Calculated properties

## dehydrated a-SiO₂ (strained, exposed Si sites, 1.4 free OH nm⁻²), C atom (bonded to 2 H and 2 C; one of 2 alike) of intact adsorbed trimethyl(pyrrolidino)silane, surface concentration Γ = 0.69 nm⁻²
HSE06 ΔSCF on r²SCAN+rVV10 geometries results
remark: its lab check passed, but had no case like this; one small patch, and a learned potential made the glass; the surface is metastable, as it has a lower form
C 1s BE (vs. E_vac of the adsorbate-free surface, one-point calibration to experiment): 290.77 eV